DFT results

Q: What does HSEsol give for a two-dimensional structure of hafnium nitride iodide (-2% equibiaxial in-plane strain)?
A: The calculated energy gap is 1.6 eV.

Q: What does DFT-LDA give for Li₆O₂ClBr (P4/mmm) (+1% (001) biaxial strain)?
A: The E(ε) − E(0) is 0.854 meV atom⁻¹ and the average in-plane normal stress (+ tensile, − compressive) is 1.188 GPa.